DFT results

Within rSCAN, cubic ordered LiI0.75Cl0.25 [Pm-3m] is found to have a calculated electronic band gap of 4.88 eV.

The (100) surface of PbSbO2Cl [Cmcm] (11.4 Å film) was studied in HSE06, where its calculated electronic band gap equals 2.75 eV.

A (100)-oriented surface of orthorhombic GeO4Zr [Cmmm] (thickness t = 13.2 Å) was studied in HSE06@PBE, where its calculated electronic band gap equals 2.71 eV.

β-N4Si3 was studied in HSE06@PBE, where its calculated electronic band gap equals 5.79 eV. In the lab, N4Si3 (amorphous) shows a band gap of 5.0 eV (298 K).